Calculated properties

compound	symmetry	method	result
W$_2$CeB$_6$	Immm, orthorhombic	r2SCAN	net moment 0.00 μB per atom
Sr$_3$ZnTa$_2$O$_9$ (strontium zinc tantalate)	P$\bar{3}$m1, trigonal	HSE06	calculated least direct gap 5.28 eV
Th$_2$B$_3$S$_2$	I4/mmm, tetragonal	r2SCAN	volume 17.2 Å³ per atom
PbGd2Se4	Fd-3m	r2SCAN	calculated band gap 1.82 eV